Pt₂InGa₃ (#224)
functional: DFT (PBEsol)
ΔE_mix vs. Fm3̄m PtIn₂ and Fm3̄m PtGa₂: 45.52 meV/atom